First-principles data

a free-standing (110) film of 10 cation layers cut from rock salt (Fm-3m) ZnO, 2×2 cell, with 5 H2O taken up on each face per 51 Å² cell by one-shot HSE06 on r2SCAN+rVV10 orbitals and geometries (remark: this method missed its lab check; some molecules are loosely bound and turn easily; sensitive to the arrangement of H; the k-mesh can miss a band edge) => ionisation energy (from the bulk band edge, mean of both faces) 6.30 eV